r2SCAN predicts that an O atom (bonded to 4 In; 3.55 Å from the defect) at interstitial H (charge -1; as a hydroxyl; nearest metals In at 2.3 Å, In at 2.7 Å, In at 2.7 Å, In at 2.8 Å and In at 3.1 Å) in amorphous-phase In$_{2}$O$_{3}$ (remark: not checked against measurements; a learned potential made the glass; it may ionize in a larger cell; metals trap two of the electrons, and in HSE06 such forms are almost never as stable as charge +1; includes a lasting rearrangement of the glass; without the cell's charged background, about 0.2 eV higher per unit of positive charge; with the core hole its sign may differ) has an initial-state O 1s binding energy relative to the average for oxygen in the defect-free film of 0.11 eV and an initial-state O 1s core-level shift (CLS) from the same atom's binding energy in the pristine structure of 0.12 eV.
LDA predicts that a bilayer of MoSiGeN4 (N-Si-N-Mo-N-Ge-N from the bottom) on MoSiGeN4 (N-Ge-N-Mo-N-Si-N from the bottom) midway between AbBcBbA BcCaCcB and AbBcBbA CaAbAaC stacking (site letters run upward through the stack, cations lowercase and anions uppercase) (remark: not checked against measurements) has an energy relative to AbBcBbA BcCaCcB stacking of 11.63 meV per unit cell and a perpendicular distance between facing atomic planes of neighbouring layers of 3.100 angstrom.
PBEsol (partly with r²SCAN force constants) + T-matrix and Boltzmann transport predicts that manganese substituting for zinc in B4 zinc(II) oxide (defect conc. 1E20/cm3, q = +1, 4 unpaired e⁻, directional avg., excl. free-carrier scattering) (remark: the same calculation in r2SCAN missed its lab check on dopants that give free carriers; leaves out scattering by the defect's spin or reorientation; from a small supercell, whose images affect the defect strongly; sensitive to a small gap between the defect's levels) has a κ$_{L}$ (300 K, defect mass perturbation only) of 46.0 W/m-K.
PBEsol gives the band of the symmetric N-H stretch of hydrogen-bonded NH2 bonded to Si (one mode per cell) at the reacting site after the step Ru(chd)(CO)3 → Ru(chd)(CO)2* + CO (chd = 1,3-cyclohexadiene) on (0001)-oriented β-Si$_{3}$N$_{4}$ with 6.0 NH$_{2}$ and 6.0 NH surface species per nm² (computational cell 1.5 nm² in area) (remark: not checked against measurements; the product may have lower forms) an integrated IR absorption intensity per cell, polarised along the surface normal of 5.7 km/mol.
HSE06 predicts that gallium substituting for hafnium neighboring nitrogen substituting for oxygen in ordered Hf$_{0.5}$Zr$_{0.5}$O$_{2}$ (Pc, monoclinic) (polar orthorhombic phase, Hf and Zr in alternate (001) planes, charge +3, spin 1/2, on the O site with 1 Hf and 2 Zr at a mean 2.11 Å, about C1 symmetry, nucleus: Hf with 7 O at 2.09 to 2.27 Å, 2.98 Å from the atom with the most spin) has a N↑ − N↓ in the atom's Voronoi cell of 0.006 electrons, a p-projected spin magnetization within the atom's PAW sphere of 0.001 electrons and an atomic d spin population ρ$_{d}$ (PAW sphere) of 0.005 electrons.
r2SCAN predicts that an In atom (bonded to 6 O; 3.69 Å from the defect) at interstitial H (charge -1; as H on metal; nearest metals Zn at 1.7 Å, In at 1.9 Å, Zn at 2.8 Å, Zn at 3.0 Å and Zn at 3.4 Å) in amorphous oxide of In and Zn in the atomic ratio 2:1 (remark: not checked against measurements; a learned potential made the glass; usually not the lowest form at this charge; includes a lasting rearrangement of the glass; without the cell's charged background, about 0.2 eV higher per unit of positive charge; with the core hole its sign may differ) has an initial-state In 1s binding energy relative to the average for indium in the defect-free film of -0.42 eV and an initial-state In 1s core-level shift (CLS) from the same atom's binding energy in the pristine structure of -0.02 eV.
optB88-vdW on rev-vdW-DF2 geometries predicts that an ordered monolayer of the carboxylic acid C7H6O2 (R-COOH → RCOO* + ½ H2, R = phenyl) on bare Rh(111) (4.6 molecules per nm², 2 per cell) (remark: this kind of calculation missed its lab check; such changes were mostly too negative; noisy by about 0.05 eV) has a work function difference (coated minus uncoated) of -1.82 eV.
PBEsol on r²SCAN geometries gives In on W's site in amorphous W4N (mean over sites) (remark: not checked against measurements; a learned potential made the glass) a substitutional formation energy referenced to bulk In and bulk W of 1.30 eV.